Calculated properties

Cu3ZrF13 (Cm) | r2SCAN | formation energy -2.30 eV atom⁻¹
cubic FeF<sub>3</sub> (Pm-3m) | r2SCAN | formation energy -2.61 eV atom⁻¹; vs measured: FeF3 (R-3c): formation enthalpy = -1045 kJ/mol (298 K)
Chevrel-phase Mo<sub>6</sub>TlS<sub>8</sub> | r2SCAN | formation energy -0.78 eV atom⁻¹
P<sub>3</sub>H<sub>5</sub>F<sub>10</sub> (P1) | r²SCAN+D4 | formation energy -1.90 eV atom⁻¹
TiCu2 (I4/mmm) | r2SCAN | formation energy -0.12 eV atom⁻¹
PtTc (P-6m2) | r2SCAN | formation energy -0.07 eV atom⁻¹
AlTi<sub>3</sub>B<sub>2</sub> (Pmmm) | r2SCAN | formation energy -0.70 eV atom⁻¹
NiFe (Pnma) | PBE | formation energy -0.01 eV atom⁻¹
Ti3Pd5 (P4/mmm) | r2SCAN | formation energy -0.63 eV atom⁻¹
LiSiON (Pmn2<sub>1</sub>) | r2SCAN | formation energy -2.01 eV atom⁻¹
NiMgN (P4<sub>2</sub>/mmc) | PBE | formation energy -0.31 eV atom⁻¹
CrOCl (Pmmn) | r²SCAN+U | formation energy -1.94 eV atom⁻¹; vs measured: formation enthalpy = -566.47 kJ/mol (298 K)
Pt<sub>2</sub>LaSi<sub>2</sub> (I4/mmm) | r2SCAN | formation energy -1.09 eV atom⁻¹
AuRbSe<sub>3</sub> (C2/c) | r²SCAN+rVV10 | formation energy -0.52 eV atom⁻¹
CeSi<sub>2</sub> (P6/mmm) | r2SCAN | formation energy -0.67 eV atom⁻¹; vs measured: CeSi2 (I41/amd): formation enthalpy = -50 kcal/mol (298 K)
NiNa<sub>6</sub>Cl<sub>8</sub> (Fm-3m) | r²SCAN+U | formation energy -1.87 eV atom⁻¹
alpha-CrHgO<sub>4</sub> | r²SCAN+rVV10 | formation energy -1.35 eV atom⁻¹
Be<sub>16</sub>Sc<sub>6</sub>Ge<sub>7</sub> (Fm-3m) | r2SCAN | formation energy -0.06 eV atom⁻¹
AlRu<sub>2</sub>Sc (Fm-3m) | PBE | formation energy -0.54 eV atom⁻¹
Co<sub>2</sub>Ta<sub>3</sub>Si<sub>2</sub>B (Cmcm) | PBE | formation energy -0.58 eV atom⁻¹
Ti<sub>7</sub>Hf<sub>6</sub>B<sub>16</sub> (Imm2) | r2SCAN | formation energy -0.91 eV atom⁻¹
Cs4Sn3Br12 (P4/m), no spin | r²SCAN+rVV10 | formation energy -1.37 eV atom⁻¹
Cr<sub>2</sub>CdSe<sub>3</sub>S (Imm2) | r2SCAN | formation energy -0.88 eV atom⁻¹
CoFe<sub>3</sub>HfLu (R3m) | r2SCAN | formation energy -0.20 eV atom⁻¹